Task: estimate the RPBE//r2SCAN+rVV10 result for the etch step (*O)3Sn(OH) + HF(g) + H2O(g) → (*O)3SnF + H2O(g) + H2O(g) (HF replacing OH, with H2O as the proton's relay; Sn in place of the reacting Si atom) on α-cristobalite SiO2(101) slab terminated by 4.9 single Si–OH groups per nm² of surface (cell area 1.63 nm²) (remark: r2SCAN+rVV10 missed its lab check on barriers; a barrierless path may exist; a higher saddle may lie on the way; the saddle covers only a later part of the step; the saddle covers only part of the step).
Answer: transition-state energy relative to the adsorbed products 0.26 eV

Q: What does RPBE give for Si dangling bond with two N and one O back bonds near the Si(001)/Si4O5N2 interface (4.1 Å into the amorphous Si4O5N2 from interface 1, total charge 0, reaction: Si-H → bare Si + H on a nearby anion) (remark: one path at one site in one model; an end point may not be fully relaxed; more than one step, with one saddle converged; not checked against measurements)?
A: The E_a,rev is 1.20 eV.

Task: estimate the DFT (r2SCAN) result for a Ga atom (bonded to 4 O; to 5 O without the defect; 3.01 Å from the defect) at an O vacancy holding one H (charge +1; as H on metal; the missing O was bonded to 1 Ga and 3 Zn; nearest metals Zn at 1.8 Å, Zn at 1.9 Å, Zn at 2.6 Å, Ga at 3.0 Å and In at 3.4 Å) in amorphous-phase InGaZnO4 (remark: not checked against measurements; a learned potential made the glass; without the cell's charged background, about 0.2 eV higher per unit of positive charge; with the core hole its sign may differ).
Answer: initial-state Ga 1s core-level binding energy shift relative to the Ga average in the defect-free film 0.03 eV and initial-state Ga 1s core-level binding energy shift relative to the same atom in the defect-free structure -0.06 eV

Q: What does RPBE + defect scattering theory give for P_Si in RhSi in Pnma (remark: not checked against measurements; only the initial slope, as a whole at.% may add far less; may not be converged with the cell's size)?
A: The Tr(Δρ_0)/(3c) (c → 0) is 22.0 μΩ cm per at.%.

Task: estimate the r2SCAN+rVV10 result for the reaction N-H* + SiH2(NHtBu)2 → N-SiH(NHtBu)2* + H2 (first ligand exchange) on β-Si3N4(0001) surface with 6.0 NH2/nm² and 6.0 NH/nm² (cell area 1.50 nm²).
Answer: calculated thin-slab band gap including surface states before the reaction 3.70 eV, calculated band gap E_g of the thin slab with surface states at the transition-state geometry 3.83 eV and calculated thin-slab band gap including surface states after the reaction and removal of any gaseous product 3.74 eV

Task: estimate the DFT (PBEsol) result for Pt_Mg in MgO in Fm-3m (charge state +2).
Answer: Pt–O interatomic distance (6 closest O neighbours) 2.04 Å and Pt–O stretching force constant for the 6 nearest O neighbors 12.3 eV/Å²

Task: estimate the HSE06 on r2SCAN geometries result for vacancy-mediated ruthenium diffusion in Ti3SiC2 in P63/mmc (substituting for Si, as a complex with a vacant Si site) (remark: not checked against measurements; a lower path may be missing; a hybrid on so coarse a k-mesh is unreliable in a metal; activation energies built on it missed their lab check).
Answer: barrier to migration parallel to the (001) plane 0.92 eV

Q: What does DFT (LDA) give for polar orthorhombic (Pca21) HfO2 with Al on 12.5% of the cation sites and compensating vacancies on 3.12% of the O sites, with the dopants filling adjacent cation planes in turn, normal to the polar phase's b axis (stress-free, Hf28Al4O62 cell, single domain, axis 1 the long one and 3 along the polarization as counted from fluorite) (remark: not checked against measurements)?
A: The piezoelectric strain coefficient d33 is -3.1 pm/V, the piezoelectric strain coefficient d31 is -1.2 pm/V, the piezoelectric strain coefficient d32 is -1.6 pm/V, the piezoelectric strain coefficient d15 is -1.9 pm/V, the piezoelectric strain coefficient d24 is 5.9 pm/V and the thin-film piezoelectric coefficient d33,f along c, substrate-clamped is -4.12 pm/V.

Q: What does harmonic transition-state theory on RPBE//rev-vdW-DF2 give for the dissociation of adsorbed SiBr3I into adsorbed SiBr3 and adsorbed I on the Si-terminated (021) surface of C49-TiSi2 (indexed with a < c < b) (remark: the reactant is unbound in this method, so this means little)?
A: The log10 of the rate constant of the forward reaction in s⁻¹ at 200 °C is 11.7, the log10 of the rate constant of the forward reaction in s⁻¹ at 300 °C is 11.8 and the log10 of the rate constant of the forward reaction in s⁻¹ at 400 °C is 11.9.

Q: What does transition-state theory on r2SCAN+rVV10 give for the reaction benzaldehyde → benzaldehyde* (bound by its C and its O) on amorphous HfO2 with 6.7 OH per nm² (1.19 nm² cell, gas at 10 Pa) (remark: this method missed its lab check on sticking probabilities; one patch of a glass that a learned potential made)?
A: The activation energy of the reaction from the adsorbed state, from the local Arrhenius slope at 250 °C is 0.56 eV, the base-10 logarithm of the Arrhenius A factor for reaction from the adsorbed precursor state in s⁻¹ at 250 °C is 12.3, the lg(k/s⁻¹) for the reaction starting from the adsorbed state, 250 °C is 6.9, the log10 of the reverse rate constant in s⁻¹ at 250 °C is 12.7 and the log10 of the gross forward rate per site in s⁻¹ at 250 °C, not corrected for the reverse reaction is 4.3.

Task: estimate the rev-vdW-DF2 result for a 2-atom Al cluster on bare Si(100), with buckled dimers (p(2×2)) (lowest form found, unreacted with the surface) (remark: the same calculation in r2SCAN+rVV10 missed its lab check).
Answer: energy gain per atom on clustering of isolated adatoms (positive if clustering is favourable) 0.51 eV, reaction energy for cluster(N) → cluster(N−1) + isolated adatom, all adsorbed 1.03 eV, energy per atom relative to the bulk metal -0.11 eV and binding energy per atom relative to free atoms (positive = bound) 3.46 eV

Task: estimate the r2SCAN-D4//ωB97X-D3(BJ) result for gaseous MoCl4(OtBu) (name: (tert-butoxo)tetrachloromolybdenum) (remark: not checked against measurements).
Answer: vertical ionisation energy (VIE) 8.19 eV, adiabatic ionization potential with rearrangement of the cation 7.84 eV, EA_v 2.08 eV, adiabatic electron affinity 3.18 eV and vertical detachment energy of the anion 3.42 eV

Task: estimate the HISS result for a near-interfacial Si atom occupying one C site in a stack of SiO2 on the polar planes of 4H-SiC (interface 2: SiO2 on the (000-1) C-polar face of 4H-SiC, site 5.8 Å into the 4H-SiC, 4 Si neighbours) (remark: one site in one model; shallow levels aren't counted).
Answer: lowest-formation-energy charge state with the Fermi level at the valence band edge of 4H-SiC 1 e and equilibrium charge state at E_F = E_C in 4H-SiC 0.00 e

Q: What does RPBE give for interfacial Ta in the Mo(110)/Ti-TiN(111) coincidence interface (Ti-terminated TiN) (A = 0.98 nm² per solute, coincidence lattice of 14:13 surface meshes, azimuthal rotation 0.8°, TiN strained by 0.2% and -2.7%) (remark: the same calculation in r2SCAN missed its lab check; an idealized interface, with no sites tried inside the TiN)?
A: The Rice-Wang change in work of separation per solute atom, solute on the Mo fracture surface (negative if embrittling) is -0.08 eV.

Q: What does hybrid DFT (HSE06) give for Cu_Zn–N_O in B4 ZnO (charge 0, spin 1, about C1 symmetry, nucleus: O with 4 Zn at 1.96 to 1.99 Å, 3.72 Å from the atom with the most spin)?
A: The smallest-magnitude principal value of the ¹⁷O hyperfine tensor is -0.32 MHz, the principal component of A(¹⁷O) with the second-largest magnitude is -0.35 MHz, the ¹⁷O HFC principal value A_ii (greatest in magnitude) is -8.47 MHz and the A_iso^core(¹⁷O) is 2.16 MHz.

Task: estimate the PBE0-D3(BJ)//ωB97X-D3(BJ) result for the ligand redistribution WOF4(g) + AlH3(g) → WH(O)F3(g) + AlH2F(g) (remark: not checked against measurements).
Answer: TS enthalpy at 298 K relative to separated reactants (singlet pathway, step 2 of 2) -90.1 kJ/mol

Task: estimate the r2SCAN+rVV10 result for bare Cu(110) following oxygen adsorption, 2.8 × 10¹⁴ cm⁻² O added (0.72 nm² supercell) (remark: a rebuilt layer, which a real surface needn't reach; this method missed its lab check on level shifts).
Answer: work function 4.54 eV and work function shift with respect to the unmodified surface 0.00 eV

Task: estimate the rev-vdW-DF2 result for PF3 adsorbed on Ru(0001) precovered with 2.5 I per nm² (1.59 nm² cell) (remark: the layer rearranges into a lower form than its reference; the search may have missed a lower arrangement of the layer).
Answer: total net Bader charge summed over the adsorbate atoms -0.13 e, change in work function due to adsorption 0.15 eV and highest-frequency harmonic mode of the adsorbate 790 cm-1

Task: estimate the B2GP-PLYP-D3(BJ)//ωB97X-D3(BJ) result for the loss of O⁻ from SeO3 on gas-phase electron attachment to leave neutral SeO2 (remark: not checked against measurements).
Answer: thermodynamic threshold energy at 0 K 0.55 eV

Task: estimate the B2GP-PLYP-D3(BJ)//ωB97X-D3(BJ) result for the gas-phase dissociative electron attachment e⁻ + WOCl4(NHMe2) → WOCl3(NHMe2)⁻ + Cl (remark: not checked against measurements; a ground state's spin is unsure).
Answer: thermodynamic threshold energy at 0 K 1.04 eV

Task: estimate the r2SCAN+rVV10 result for Ni_2 on TiN(111) with the next N plane completely substituted by NH groups (remark: an idealized termination; this method missed its lab check; reactions weren't searched for, so a lower one may exist).
Answer: energy of the configuration with broken surface bonds relative to the lowest-energy intact one -1.44 eV

Q: What does HSE06 (partly with r2SCAN force constants) + T-matrix and Boltzmann transport give for C_Al in wurtzite AlN in P63mc (charge +1, defect conc. 1E20 cm-3, w/o free-carrier scattering) (remark: the same calculation in r2SCAN missed its lab check on dopants that give free carriers)?
A: The avg. phonon-defect scattering rate (ΔM only, f = 2 THz) is 0.034 ns⁻¹, the avg. phonon-defect scattering rate (ΔM only, f = 3 THz) is 0.17 ns⁻¹, the avg. phonon-defect scattering rate (ΔM only, f = 4 THz) is 0.52 ns⁻¹, the avg. phonon-defect scattering rate (ΔM only, f = 6 THz) is 2.7 ns⁻¹, the avg. phonon-defect scattering rate (ΔM only, f = 8 THz) is 16 ns⁻¹ and the avg. phonon-defect scattering rate (ΔM only, f = 12 THz) is 57 ns⁻¹.

Task: estimate the r2SCAN-D4/SMD//B3LYP-D4 with 12 explicit outer waters result for the aqueous equilibrium [Ta(O2)(OH)3(H2O)2] + H2O2 ⇌ [Ta(O2)2(OH)(H2O)3] + H2O (ligand, in any protonation state: peroxide) (remark: not checked against measurements, and ωB97M-V/SMD's mean absolute error on binding constants is 1.8 log units).
Answer: logarithmic equilibrium constant log K at 25 °C 6.2

Q: What does PBE0-D3(BJ) give for the gas-phase reaction Te(OH) → Te + OH (remark: not checked against measurements; spin-orbit coupling is treated only roughly)?
A: The enthalpy of bond dissociation at 298 K is 248.4 kJ/mol and the molar reaction entropy Δ_rS_m at 298 K and 1 bar is 106 J/(mol K).

Task: estimate the rev-vdW-DF2 result for surface decomposition of C2H4* to CH2CH* + H* on the Al termination of Al3Ti(110).
Answer: TS C···H distance (bond cleavage) 1.54 Å, ν‡ (magnitude of the imaginary frequency, fixed slab) 695 cm-1, net QTAIM charge on the adsorbate in the transition state -1.53 e and ΔE_ZPE‡ for the forward reaction -0.15 eV

Task: estimate the PBE0-D3(BJ)//ωB97X-D3(BJ) result for the gas-phase dissociative electron attachment e⁻ + iBu → iPr⁻ + CH2 (parent molecule: isobutyl radical) (remark: not checked against measurements).
Answer: thermodynamic threshold energy at 0 K 4.42 eV

Task: estimate the rev-vdW-DF2 result for a vacancy of Se beside a vacancy of Se across the layer in free-standing monolayer 1T-HfSe2 (remark: a shallow level, mostly set by the cell's size; depends on the cell's size; such values missed their lab check).
Answer: (2+/+) level relative to the valence band maximum 0.08 eV, (2+/+) level's depth below the conduction band minimum 0.48 eV, ε(+2/+1) vs. vacuum -5.61 eV, (+/0) level relative to the valence band maximum 0.40 eV, donor ionization energy (+/0) 0.17 eV and ε(+1/0) vs. vacuum -5.29 eV

Task: estimate the DFT (PBEsol) result for the W vacancy on Si-terminated W5Si3-type W5Si3(110) (ideal cut) (remark: not checked against measurements; its lowest form is Si vacancy plus Si on W's site; another, rearranged cut of this plane is lower).
Answer: effective formation energy at 300 °C relative to the stoichiometric bulk crystal 1.74 eV

Q: What does r2SCAN+rVV10 give for the etch step (*Ge)2(*SiH)GeH + HF(g) + H2O(g) → (*Ge)2(*SiH)GeF + H2(g) + H2O(g) (HF replacing H, with H2O as the proton's relay) on Si0.5Ge0.5(100)-2×1 capped with one H per dimer atom (1.22 nm² supercell) (remark: this method missed its lab check on barriers; one random arrangement of the alloy)?
A: The forward activation barrier starting from the adsorbed reactant is 1.47 eV, the transition-state energy vs. reactants at infinite separation is 0.66 eV, the E_TS − E_products(ads) is 1.54 eV and the maximum energy climb along the path through desorption, from any state to a later one is 1.47 eV.

Q: What does ωB97M-V/C-PCM//B3LYP-D4 give for the cleavage of the Ge–O bond by H2SO4 in water for the Ge(OH)3-OSiH3 cluster model of oxidized SiGe (1 M pre-complexed etchant, +3 explicit H2O, associative route) (remark: this method missed its lab check; the change with temperature is unreliable)?
A: The lg(k/s⁻¹) per bond from Eyring theory at 80 °C and c(preassociated etchant) = 1 mol/L is 5.5 and the lg(k/s⁻¹) per bond from Eyring theory at 160 °C and c(preassociated etchant) = 1 mol/L is 4.9.

Task: estimate the DFT (PBEsol) result for Ga-doped rutile TiO2 with 2 Ga replacing Ti and 1 O vacancy per 12 formula units (lowest arrangement found, stress-free, space group Pmm2, the ideal rutile cell's axes a ≤ b, single domain at 0 K and fixed strain) (remark: the same calculation in r2SCAN+rVV10 missed its lab check; a very soft mode makes the permittivity uncertain along one axis; functionals disagree over twofold along one direction; the cell is polar, so this may be a frozen ferroelectric's response; its symmetry isn't settled; undoped rutile TiO2 comes out much too soft).
Answer: min. principal dielectric constant (static) 87.8, intermediate principal value of the static permittivity tensor 141 and largest principal static dielectric constant 6580

Q: What does CCSD(T)//PBE0-D3(BJ) give for the gas-phase reaction P(NEt2)3 → P(NHEt)(NEt2)2 + C2H4 (remark: not checked against measurements)?
A: The ΔH‡ (298 K), one step is 283.3 kJ/mol.